First-principles data

Q: What does r²SCAN give for As1 Ba2 Bi1 Pd6 in R-3m?
A: The ⟨ε_2^inter⟩ (800–2500 nm) is 21.

Task: estimate the r²SCAN result for Ag5 Y3 Zn6 in Immm.
Answer: yttrium 4d density of states at the Fermi energy per eV per yttrium atom 0.99, silver 4d density of states at the Fermi energy per eV per silver atom 0.042 and zinc 3d density of states at the Fermi energy per eV per zinc atom 0.007

Task: estimate the r2SCAN+U+rVV10 result for Cs1 Fe1 I4 Rb1 in P-1.
Answer: net magnetization 0.00 μ_B/atom

Q: What does r²SCAN give for Al3 C1 Hf3 in Fd-3m?
A: The perceptual lightness L* is 74, the CIELAB a* (+ red, − green) is -1, the b* is -3 and the C* is 3.

Q: What does r²SCAN give for Au1 Cu2 Ni1 in Pmmm?
A: The reflectivity at 450 nm is 58 %, the reflectivity at 550 nm is 64 %, the reflectivity at 633 nm is 67 % and the reflectivity at 650 nm is 67 %.

Q: What does r²SCAN give for Ag1 Au3 Ba4 in Pmm2?
A: The ε_1 at 633 nm is -3.9 and the optical dielectric constant (imaginary part, 633 nm) is 6.8.

Task: estimate the r2SCAN+rVV10 result for Ba2 S3 Y1 in P-3m1.
Answer: modulus of rigidity 35.8 GPa, Young modulus 89.9 GPa, lateral contraction ratio ν 0.26, density 4.60 g/cm³, bulk modulus (K) 61.5 GPa and universal elastic anisotropy (A_U) 1.4

Task: estimate the r2SCAN+U result for Ce1 Cl6 Cs1 Li2 in R-3.
Answer: DOS-weighted average of E − E_VBM over occupied Cl 3p states -3.06 eV

Q: What does r²SCAN give for Au3 C3 Nb2 Ta4 in C2/c?
A: The calculated energy gap is 0.00 eV.

Task: estimate the r²SCAN result for Ge1 P1 Pd5 in P4/mmm.
Answer: perceptual lightness L* 82, CIELAB a* (+ red, − green) -1, b* 3 and C* 4

Q: What does r2SCAN+rVV10 give for As1 Se4 Sn1 in C2/m?
A: The C46 is -10.5 GPa.

Task: estimate the r²SCAN result for Cr5B6 in Cmmm.
Answer: smallest boron–boron separation d_min 1.71 Å and shortest Cr–B distance 2.14 Å